First-principles data

We ran transition-state theory on optB88-vdW//r2SCAN+rVV10 (no better than guessing on published processes) on the initial uptake of HfCl4 after the inhibitor (dimethylamino)trimethylsilane (100 Pa; a full layer wherever it stays) on bare NiSi(010), in the setting Pnma, whose b is the shortest axis versus amorphous SiO2 with 4.1 OH per nm² (precursor pressure at the surface 10 Pa) (remark: r2SCAN+rVV10 missed its lab check on sticking probabilities; first steps on ideal surfaces, not a film's selectivity; one patch of a glass that a learned potential made; the limits are for a further step that takes 1 s or no time; the slab has a lower form; this approach missed its lab check on selectivity; uptake on NiSi(010) may be too high; uptake on SiO2 may be too high) and found that its lower limit of log10 of the uptake rate on NiSi(010) over that on SiO2 (150 °C) is 11.6, its lower limit of log10 of the uptake rate on NiSi(010) over that on SiO2 (250 °C) is 7.1, its upper limit of log10 of the uptake rate on NiSi(010) over that on SiO2 (150 °C) is 12.7 and its upper limit of log10 of the uptake rate on NiSi(010) over that on SiO2 (250 °C) is 11.2.

When Os substituting for Pt at an intrinsic stacking fault (ISF) on (111) in Pt in Fm-3m is calculated with PBEsol on r2SCAN geometries (remark: not checked against measurements), the segregation energy (on the site nearest the fault plane, negative if bound) is -0.004 eV and the segregation energy (on the lowest site near the fault, negative if bound) is -0.028 eV.

We ran rev-vdW-DF2 on the reaction cyclo[CH2CH2CHCHCH]* → CpH* + H* on Si-terminated tetragonal MoSi2(112) (remark: this method missed its lab check; the surface itself rearranges) and found that its activation barrier from the adsorbed reactant is 0.98 eV.

We ran HSE06//r2SCAN+rVV10 on initially clean rutile TiO<sub>2</sub>(110) with 7.8 O atoms per nm² each replaced by 2 F atoms (in-plane supercell area: 1.15 nm2) (remark: a rebuilt layer, which a real surface needn't reach; sensitive to the slab's thickness) and found that its shift of the vacuum level from the unmodified surface (against the potential deep in the slab) is 1.55 eV.

We ran DFT-HSE06 on N on O's site next to interstitial Cu in α-quartz SiO2 in P3221 (in its lowest form at each charge) (remark: the supercell may bias an open shell's anisotropy; not checked against measurements) and found that its lowest principal value of the elastic dipole (positive if it expands the crystal) (charge +2, Fermi level at the valence band top) is -2.4 eV, its middle principal value of the elastic dipole (positive if it expands the crystal) (charge +2, Fermi level at the valence band top) is 2.0 eV and its highest principal value of the elastic dipole (positive if it expands the crystal) (charge +2, Fermi level at the valence band top) is 3.2 eV.

When the reaction HfCp(OMe)3 → Hf(C5H5)(OMe)2* + OMe* (with one of the surface's OH pulled off it and onto the Hf, so that the unit has no bond to the surface; HfCp(OMe)3 = (cyclopentadienyl)trimethoxohafnium) on model native oxide of Cu: Cu<sub>2</sub>O(100), bridging OH coverage 5.6 per nm² (1.43 nm² periodic slab model) is calculated with rev-vdW-DF2//r2SCAN+rVV10 (remark: not checked against measurements; a product has no bond to the surface, and might desorb), the reaction energy (from the separated reactants to the adsorbed products) is -0.95 eV.

When the etch step (*N)2(*NH)Si(CF3) + HCl(g) → (*N)2(*NH)SiCl + CHF3(g) (HCl replacing CF3) on β-Si<sub>3</sub>N<sub>4</sub>(0001) with 6.0 × 10¹⁴ NH<sub>2</sub>/cm² and 6.0 × 10¹⁴ NH/cm² (lateral cell size: 1.50 nm²) is calculated with HSE06-D3(BJ)//r2SCAN+rVV10 with a ωB97M-V cluster correction (remark: r2SCAN+rVV10 missed its lab check on barriers), the activation barrier (from the adsorbed state) is 2.45 eV, the transition-state energy (relative to the separated reactants) is 2.24 eV and the reverse barrier (from the adsorbed products) is 3.86 eV.

When a regular C-C bond with added 2 F near the interface of SiO2 on the polar faces of 4H-SiC (model 4) (1.1 Å into the 4H-SiC from its (0001) silicon-face interface with SiO<sub>2</sub> (interface 1)) is calculated with HISS (remark: one site in one model; the passivant doesn't stay bonded at the defect; not checked against measurements), the binding energy (positive if bound) relative to 2 free F atoms (charge -2 before and after) is 9.21 eV and the binding energy (positive if bound) relative to 2 free F atoms (Fermi level at the CBM of 4H-SiC) is 7.69 eV.

When ZrO<sub>2</sub> + 12.5 at.% La + 12.5 at.% Ta (cation basis), orthorhombic Pbca, antipolar (σ = 0, single SQS configuration, Zr<sub>24</sub>La<sub>4</sub>Ta<sub>4</sub>O<sub>64</sub>) is calculated with r2SCAN+rVV10, the mean Bader charge of La is 2.14 e, the mean Bader charge of Zr is 2.69 e, the mean Bader charge of Ta is 3.02 e and the mean Bader charge of O is -1.33 e.

When the gas-phase ion-pair formation e⁻ + InMe(nBu) → In(nBu)⁺ + CH3⁻ + e⁻ is calculated with PBE0-D3(BJ)//ωB97X-D3(BJ) (remark: not checked against measurements), the thermochemical threshold energy at 0 K is 7.96 eV.

We ran transition-state theory on optB88-vdW//r2SCAN+rVV10 on the reaction HfCl4 → HfCl3* + Cl* at a full inhibitor layer of ethanol (bound by EtOH → C2H5O* + ½ H2; 6.7 per nm²), less one molecule per cell, on W (110), bare (1.48 nm² periodic slab, gas held at 10 Pa) (remark: not checked against measurements; from a constrained structure, not a true saddle; the inhibitors move aside, over an unknown barrier; the reference layer relaxed to a lower form; the top may be a constrained point on the way into the layer; with estimated vibrations) and found that its Arrhenius activation energy of the reaction from the adsorbed state (250 °C) is 0.73 eV, its log10 of the rate constant of the reaction from the adsorbed state in s⁻¹ (250 °C) is 5.2, its log10 of the reverse rate constant in s⁻¹ (250 °C) is 0.0 and its log10 of the reaction probability per collision (250 °C) is -7.9.

We ran RPBE//r2SCAN+rVV10 on MoF6 adsorbed on (0001)-oriented Ru with a (2×2) superstructure of hcp-bound O (one O per four surface Ru atoms) (1.01 nm² periodic slab model) (remark: not checked against measurements) and found that its molecular adsorption energy (negative if bound) is 0.91 eV.

We ran DFT-PBEsol on Be/Ta co-substituted rutile TiO<sub>2</sub> (1 Be and 2 Ta per 16 f.u., each replacing one Ti) (most stable ordering identified (Cm), optimized at zero stress) (remark: not checked against measurements; the rutile cell is partly reconstructed; the rutile cell can't hold a distortion that may lower it) and found that its lowest zone-center optical phonon (48-atom cell, no LO-TO splitting) is 60 cm-1 and its highest zone-center optical phonon (48-atom cell, no LO-TO splitting) is 894 cm-1.

We ran DFT-r2SCAN on Cs in Im-3m (r²SCAN geometry) and found that its product ρλ of resistivity and mean free path (constant mean free path) is 31.4 ×10⁻¹⁶ Ω m².

When the dissociation of adsorbed CH<sub>2</sub>CCHC into adsorbed CHCCHC and H on Rh(111) is calculated with harmonic transition-state theory on rev-vdW-DF2 (remark: this method missed its lab check on barriers), the log10 of the forward rate constant in s⁻¹ (200 °C) is 6.7, the log10 of the forward rate constant in s⁻¹ (300 °C) is 7.8, the log10 of the forward rate constant in s⁻¹ (400 °C) is 8.7 and the log10 of the backward rate constant in s⁻¹ (300 °C, per site at unit coverages) is 6.7.

We ran scalar-relativistic Hartree-Fock on a pair of neutral Rb and Cd atoms in vacuum (lowest potential curve found, separated-atom asymptote set to zero) (remark: not checked against measurements) and found that its interaction energy (1.3 Å apart) is 64.42 eV, its interaction energy (1.4 Å apart) is 45.21 eV, its interaction energy (1.5 Å apart) is 32.23 eV, its interaction energy (1.6 Å apart) is 23.33 eV, its interaction energy (1.8 Å apart) is 12.84 eV and its interaction energy (2 Å apart) is 7.555 eV.

We ran ωB97M-V//ωB97X-D3(BJ) on the gas-phase ion-pair formation e⁻ + AlMe(OiPr) → Al(OiPr)⁺ + CH3⁻ + e⁻ (remark: not checked against measurements) and found that its thermochemical threshold energy at 0 K is 9.85 eV.

We ran DFT-r2SCAN on an O atom (neighbours Ga at 1.86 Å (which has 4 O), Ga at 1.91 Å (5 O), In at 2.32 Å (6 O); 2.77 Å from the defect) at an O vacancy (charge +1; the missing O was bonded to 2 In and 2 Ga; nearest metals Ga at 1.8 Å, Ga at 1.9 Å, In at 2.6 Å, In at 2.9 Å and Ga at 3.4 Å) in amorphous indium gallium oxide with an atomic In:Ga ratio of 2:1 (remark: a learned potential made the glass; this form is never the stable one in HSE06) and found that its net s spin on the atom (in its PAW sphere) is 0.003 electrons and its net p spin on the atom (in its PAW sphere) is 0.051 electrons.

We ran r2SCAN + a Boltzmann size-effect model on C16 Al<sub>2</sub>Cu ((100)-oriented single crystal, current in the (100) plane at 90° to [001], completely diffuse boundary scattering at the surfaces) (remark: not checked against measurements; its bulk resistivity comes from a calculation that missed its lab check) and found that its thin-film resistivity at 295 K (5 nm thick) is 13.2 μΩ cm, its thin-film resistivity at 295 K (10 nm thick) is 9.67 μΩ cm and its thin-film resistivity at 295 K (20 nm thick) is 7.64 μΩ cm.

When MoCl5 adsorbed on a full inhibitor layer of ethanol (bound by EtOH → C2H5O* + ½ H2; 5.9 per nm²), less one molecule per cell, on Mo (110), bare (1.54 nm² periodic slab model) is calculated with transition-state theory on r2SCAN+rVV10 (remark: not checked against measurements; the inhibitors move aside, over an unknown barrier; the reference layer relaxed to a lower form; with estimated vibrations), the Arrhenius activation energy of molecular desorption (400 °C) is 5.42 eV, the log10 of the prefactor of molecular desorption in s⁻¹ (400 °C) is 18.1, the log10 of the rate constant of molecular desorption in s⁻¹ (250 °C) is -34.2, the log10 of the rate constant of molecular desorption in s⁻¹ (400 °C) is -22.5 and the log10 of the rate constant of molecular desorption in s⁻¹ (550 °C) is -15.1.

We ran transition-state theory on optB88-vdW//r2SCAN+rVV10 (no better than guessing on published processes) on the initial uptake of tricarbonyl(trimethylenemethane)ruthenium after the inhibitor trimethoxy(propyl)silane (100 Pa; a layer with a one-molecule gap in each cell wherever it stays) on Cu<sub>2</sub>O(100) (native Cu oxide model, 5.6 bridging OH/nm²) vs. a-SiO<sub>2</sub> (4.1 OH/nm²) (precursor pressure at the surface 10 Pa) (remark: r2SCAN+rVV10 missed its lab check on sticking probabilities; first steps on ideal surfaces, not a film's selectivity; one patch of a glass that a learned potential made; the limits are for a further step that takes 1 s or no time; the reference surface relaxed to a lower form; the slab has a lower form; this approach missed its lab check on selectivity; uptake on oxidised Cu may be too low) and found that its lower limit of log10 of the uptake rate on oxidised Cu over that on SiO2 (150 °C) is -8.4, its lower limit of log10 of the uptake rate on oxidised Cu over that on SiO2 (250 °C) is -2.9, its lower limit of log10 of the uptake rate on oxidised Cu over that on SiO2 (350 °C) is -2.4, its upper limit of log10 of the uptake rate on oxidised Cu over that on SiO2 (150 °C) is -2.8, its upper limit of log10 of the uptake rate on oxidised Cu over that on SiO2 (250 °C) is 6.6 and its upper limit of log10 of the uptake rate on oxidised Cu over that on SiO2 (350 °C) is 5.7.

We ran B2GP-PLYP-D3(BJ)//ωB97X-D3(BJ) on the gas-phase dissociative electron attachment e⁻ + InMe(OMe)2 → In(OMe)2⁻ + CH3 (remark: not checked against measurements) and found that its thermochemical threshold energy at 0 K is -0.02 eV.

We ran r2SCAN+rVV10 on a 180° ferroelectric domain wall lying in the (10-10) plane of wurtzite Al<sub>0.741</sub>Zn<sub>0.130</sub>Hf<sub>0.130</sub>N (zigzag IDB* wall, 1 random configuration, cell size 216 sites) and found that its lattice constant a (of a single domain) is 3.194 Å and its lattice constant c (of a single domain) is 5.020 Å.

When dissociative electron attachment to gas-phase SiH<sub>2</sub>(NiPr<sub>2</sub>) yielding SiH(NiPr<sub>2</sub>)⁻ + H is calculated with ωB97M-V//ωB97X-D3(BJ) (remark: not checked against measurements), the thermochemical threshold energy at 0 K is 2.03 eV.

We ran transition-state theory on optB88-vdW//r2SCAN+rVV10 on the reaction OH* + aniline → NHPh* + H2O on Si(100)-2×1 fully covered by H–Si–Si–OH dimers with the same orientation along the row (1.18 nm² periodic slab, gas held at 10 Pa) (remark: not checked against measurements; with estimated vibrations) and found that its Arrhenius activation energy of desorption of the gaseous product (250 °C) is 0.60 eV and its log10 of the rate constant of desorption of the gaseous product in s⁻¹ (250 °C) is 10.9.

We ran PBE0-D3(BJ)//ωB97X-D3(BJ) on electron attachment to an isolated W(NH<sub>2</sub>)<sub>3</sub> molecule with dissociation into neutral W(NH<sub>2</sub>)<sub>2</sub> and the NH<sub>2</sub>⁻ anion (remark: not checked against measurements; a ground state's spin is unsure) and found that its thermochemical threshold energy at 0 K is 3.54 eV.

When the gas-phase dissociative electron attachment e⁻ + InMe2Cl → InMe2⁻ + Cl is calculated with ωB97M-V//ωB97X-D3(BJ) (remark: not checked against measurements), the thermochemical threshold energy at 0 K is 3.13 eV.

When an unsupported (110) nanosheet comprising 4 cationic layers of t-Hf<sub>0.5</sub>Zr<sub>0.5</sub>O<sub>2</sub> (P42/nmc) (Miller indices referred to a 3.6 × 3.6 × 5.2 Å cell, alternating Hf and Zr planes, 2 H<sub>2</sub>O adsorbed per 26 Å² cell on each surface) is calculated with r2SCAN+rVV10 (remark: not checked against measurements), the mean cation Bader charge in cation layer 1 (counted from the surface, mean of both faces) is 2.71 e and the mean cation Bader charge in cation layer 2 (counted from the surface, mean of both faces) is 2.67 e.

We ran DFT-r2SCAN on N<sub>i</sub> in cubic BN (charge -1, D2d symmetry, local vibrational mode: the highest of 2, mainly a stretch of N-N) and found that its share of the mode's kinetic energy (on the defect's N) is 0.48, its share of the mode's kinetic energy (on an N 1.31 Å from the defect's N) is 0.48 and its angle of the motion from a ⟨100⟩ direction (for the defect's N) is 4 degrees.

When the gas-phase dissociative electron attachment e⁻ + n-C3F7OCF=CF2 → CF2OCFCF2 + C2F5⁻ (parent molecule: perfluoro(propyl vinyl ether)) is calculated with B2GP-PLYP-D3(BJ)//ωB97X-D3(BJ) (remark: not checked against measurements), the thermochemical threshold energy at 0 K is 1.95 eV.

We ran r2SCAN + T-matrix and Boltzmann transport on C<sub>Be</sub> in bromellite (BeO) (q = +2, defect density 1×10²⁰ cm⁻³, without phonon-carrier scattering, orientational average) (remark: this method missed its lab check on dopants that give free carriers) and found that its lattice thermal conductivity at 300 K (with only the defect's mass change) is 343 W/(m K).

When H2O adsorbed on hydroxylated MgO(111), with 13.1 bridging OH per nm² (1.09 intact molecules per nm²) is calculated with r2SCAN+rVV10 (remark: not checked against measurements), the adsorption energy (negative if bound) is -0.51 eV.